PBEsol gives CoMn₃B₂ in Fmm2 (in the PdMn₃B₂ lattice) (remark: without LO-TO splitting) a highest zone-center phonon of 499 cm⁻¹.

r²SCAN gives PbPtO₄ in Cmmm a density of states within about 0.2 eV of the Fermi level of 0.146 states/eV per atom.